Computed values

Pd6GeSi2 (10-10) surface (space group P-62m, No. 189), film 11.3 angstroms in thickness
functional: PET-OMat-S (machine-learned potential)
surface energy: 1.33 J/m2

Al2NP (space group P3m1), (11-20) surface, 8.6 Å film
functional: rSCAN
remark: doubtful: it includes the strain energy of another functional's geometry
surface energy: 0.37 J/m2

ordered Cd0.4Zn0.6S0.6Se0.4 (11-20) surface (space group R3m, No. 160), film 6.0 angstroms in thickness
functional: PBEsol
surface energy: 0.42 J/m2

lanthanum palladium germanide (LaPd2Ge2) (space group I4/mmm, No. 139), (100) surface, film 8.7 angstroms in thickness
functional: r2SCAN
remark: doubtful: it includes the strain energy of another functional's geometry
surface energy: 1.24 J/m2

ordered In0.5Al0.5N (11-20) surface (space group P3m1, No. 156), film 5.0 angstroms in thickness
functional: LDA
remark: doubtful: it includes the strain energy of another functional's geometry
surface energy: 1.88 J/m2

ThGeTe (100) surface (space group I4/mmm, No. 139), film 6.3 angstroms in thickness
functional: PET-MAD-S 1.6 (machine-learned potential)
remark: doubtful: the cells may differ in a second way, such as a distortion that only some of them made, so their differences needn't come from the stated change
surface energy: 1.06 J/m2

PtPdGeSi (010) surface (space group Pmc21, No. 26), film 18.3 angstroms in thickness
functional: PET-MAD-S 1.6 (machine-learned potential)
surface energy: 1.59 J/m2

Si3Ge2C3 (110) surface (space group Fmm2, No. 42), film 7.1 angstroms in thickness
functional: PBE
remark: doubtful: it includes the strain energy of another functional's geometry
surface energy: 1.56 J/m2